First-principles data

V_O near the interface of amorphous HfO₂ deposited on monolayer WSe₂, a-HfO₂ side, 5.2 Å from interface 1, site with 4 Hf nearest neighbors | HSE06+D3(BJ) (remark: one site in one model; a metastable level; a nearby site is lower; a lower state of another sort isn't counted; a lower structure may be missing; this method missed its lab check; includes rebonding) | vertical level for charge +1 → +2 above the VBM of monolayer WSe₂: -0.27 eV | E_relax after vertical transition (+1 → +2): 1.60 eV | mass-weighted displacement ΔQ between charge states +2 and +1: 15.1 amu^½ Å
a free-standing (100) film of 6 cation layers cut from polar orthorhombic (Pca21) ZrO2, polar axis c, 1×2 cell, bare, doped with 1 Y for Zr and 1 interstitial H per 51 Å² cell, dopants in the middle layers | r2SCAN+rVV10 (remark: not checked against measurements; the doped film is only metastable) | E_sol (bixbyite Y₂O₃ and H₂O consumed, monoclinic ZrO₂ released): 0.182 eV per Y | magnitude of the dopant-induced change in the vacuum potential step across the slab: 0.35 eV
layered hexagonal (held flat) AlN with In on 8.33% of the cation sites and Y on 8.33% of the cation sites, stress-free, one quasi-random Al40In4Y4N48 cell | LDA (remark: not checked against measurements) | energy difference from the wurtzite phase, E − E_wurtzite: 225.6 meV per formula unit
alpha-aluminum(III) oxide, pair made of O-site Cl and Al-site C, most stable geometry for each charge state | HSE (remark: not checked against measurements) | lowest principal elastic dipole moment at charge 0 (positive sign: defect expands the lattice): 14.5 eV | intermediate eigenvalue of the elastic dipole tensor in charge state 0 (positive for lattice expansion): 17.8 eV | P1 in the 0 charge state (elastic dipole principal values ordered P1 ≥ P2 ≥ P3, positive for dilatation of the crystal): 25.4 eV
rutile TiO2 (P42/mnm), Co on Ti's site, net spin 2 μB at charge +1 and 1 μB at charge 0 | DD-r2SCAN (remark: one charge is never the lowest (negative U); the same atoms are lower as another defect; depends on the cell's size) | mass-weighted displacement ΔQ between charge states +1 and 0: 4.22 amu^½ Å | ΔR_max between charge states +1 and 0: 0.25 angstrom
tetragonal strontium titanium trioxide (I4/mcm), Ti-site Pt, charge -1, spin 1/2, about C1 symmetry, nucleus: O with 1 Ti at 1.81 Å, 1 Pt at 2.17 Å and 3 Sr at 2.53 to 2.91 Å, 2.17 Å from the atom with the most spin | HSE (remark: some of the distortion may be the host's own) | Np↑ − Np↓ in the atom's PAW sphere: 0.086 electrons
silicon monovacancy near the interface of Si₂N₂O with the (001) face of silicon, 5.2 Å into Si from interface 1, 4-fold Si-coordinated site | HSE (remark: one site in one model) | total spin magnetization in charge state 0: 0.00 Bohr magnetons | smallest Si-Si interatomic distance across the vacant site (charge state 0): 2.71 angstrom
hexagonal La2O3 (P-3m1), Ge on La's site next to Ge on La's site, charge -1, spin 1/2, about C1 symmetry | r2SCAN on HSE06 geometries (remark: this charge is never the stable one) | total spin population on the Ge atoms: 0.49 electrons | total spin population on the La atoms: 0.05 electrons | total spin population on the O atoms: 0.46 electrons